DFT results

According to r²SCAN+D3(BJ), a Hf substitutional on Sr (8-fold site) in beta-O4SiSr2 (#14) (1 in 8) has an energy of substitution of 4.70 eV.
According to rVV10, MoRe2S4Te4W (#8) has a D(E) averaged from about 0.4 eV below to about 0.4 eV above EF of 0.282 states/eV per atom and a ΔE_mix vs. Cm MoReS2Te2 and Cm WReS2Te2 of 0.492 meV atom⁻¹.
According to r²SCAN, an Au substitutional on Cu in infinite-layer CuO2Sr (1 in 8) has a D(E) averaged from about 0.4 eV below to about 0.4 eV above EF of 0.171 states/eV per atom.
According to PBEsol, Al2CoHf3Zr3 (#189) has a volume of 19.2 Å³ per atom.
At the PBEsol level, neutral Al on the Ge site in Al6CoGe2 (#157) (27-atom cell, from the pure elements) (remark: doubtful) shows a defect formation energy of 0.31 eV.
According to HSE06, LaAgSeSO8 (P3m1) has an energy at which optical absorption first reaches 10 per micrometre of 6.756 eV, a reflectance at 589 nm of 6.078 %, a refractive index at 589 nm of 1.654, a 589 nm extinction coefficient of 0.000, a refractive index at 193 nm of 1.971 and a 193 nm extinction coefficient of 0.079.
At the LDA level, SiN (Pnnm) (remark: doubtful: it includes the strain energy of another functional's geometry) shows a ΔHf of -1.19 eV atom⁻¹.
According to r²SCAN+D3(BJ), a neutral O interstitial in Ga2In4LaPd (#123) (32-atom cell) has a D(E) averaged from about 0.4 eV below to about 0.4 eV above EF of 0.277 states/eV per atom.
According to SevenNet-l3i5 (machine-learned potential), Ag2Cu5Pt (#8) has a volume of 14.1 Å³ per atom.
According to HISS, BiGeSe2Y4 (#10) has a D(E) averaged from about 0.4 eV below to about 0.4 eV above EF of 0.231 states/eV per atom.
According to HSE06, Na3SeH (Pm-3m) has a bulk modulus of 29 GPa.
According to SevenNet-0 (machine-learned potential), a neutral S vacancy (site 3 of 3) in Hf4S3Se3Te2 (P1) (24-atom cell, from the pure elements) (remark: doubtful: it includes the strain energy of another functional's geometry) has a defect formation energy of 3.30 eV.
At the LDA level, AlLi2Pt (110) (#216) (12.7 Å film) shows a D(E) averaged from about 0.2 eV below to about 0.2 eV above EF of 0.384 states/eV per atom.
At the PBEsol level, As2Ga5NPSb (#8) shows a volume of 20.4 Å³ per atom.
At the PBEsol level, Co2Ge2ScZn (11-20) (#164) (7.9 Å film) shows a surface formation energy of 1.76 J m⁻².
According to rev-vdW-DF2, Sb2Se5 (#12) has a ΔHf of -0.08 eV atom⁻¹.